{"formula": "Si(110), with one H on each top Si atom, after adsorbing 2.4 HCl per nm²", "case": "1.25 nm² cell", "xc": "r²SCAN+rVV10", "remark": "a rebuilt layer, which a real surface needn't reach; from a provisional projection", "mean Si–Si back-bond ICOHP before modification (intact bonds, lifted surface Si bonded to 2 added Cl) [eV]": -5.58, "average ICOHP of the intact back bonds to Si after modification, for a lifted surface Si atom bonded to 2 added Cl [eV]": -5.58}
{"formula": "initially bare α-quartz SiO2(0001), closed by siloxane bridges, after adsorbing 1.4 HBr per nm²", "case": "1.44 nm² cell", "xc": "r²SCAN+rVV10", "remark": "a rebuilt layer, which a real surface needn't reach; from a provisional projection", "average O-Si back-bond ICOHP before surface modification (bonds that stay intact, surface O that receives 1 added H) [eV]": -8.95, "mean ICOHP of the intact O–Si back bonds after modification, for surface O bonded to 1 added H [eV]": -9.45}